* interstitial O defect in the near-interface region of an amorphous HfO2/monolayer MoS2 stack, 0.1 Å into the monolayer MoS2 from interface 2, bonded to 3 Hf at charge +2, bonded to 3 Hf at charge -2: r²SCAN+rVV10 (remark: one site in one model; includes a wider rearrangement of the stack; the defect moves or rebonds away from this site; its depth differs with its charge; the same calculation in HSE06 missed its lab check) Fermi level at the 0/-2 charge-state crossover, relative to the monolayer MoS2 VBM 1.45 eV
* an S vacancy with added H near the interface of amorphous Al2O3 on monolayer MoS2, 1.5 Å into the monolayer MoS2 from interface 1: TASK (remark: one site in one model; the same calculation in HSE06 missed its lab check) Fermi level at the 0/-1 charge-state crossover, relative to the monolayer MoS2 VBM 1.32 eV